Simulation summary

BaY2ZnTe5 (I4/mcm) was studied in HSE06, where its calculated energy band gap equals 0.57 eV. Ga3N2O2F11 (No. 15) was studied in HSE06, where its calculated energy band gap equals 5.13 eV. IrMgB4 (No. 55) was studied in r2SCAN, where its calculated energy band gap equals 0.00 eV. Zr5Al2B8 (P-3m1) was studied in r2SCAN, where its calculated energy band gap equals 0.00 eV.